DFT results

CaMgSe₂ [P4/mmm] (-1% biaxial strain in the (100) plane) was studied in optB88-vdW, where its energy relative to the unstrained cell equals 1.757 meV/atom and its mean in-plane stress, positive in tension equals -1.189 GPa.
CdAlSbSe [R3m] (-2% biaxial strain in the (0001) plane) was studied in PBEsol+D3(BJ), where its energy relative to the unstrained cell equals 7.775 meV/atom and its mean in-plane stress, positive in tension equals -2.199 GPa.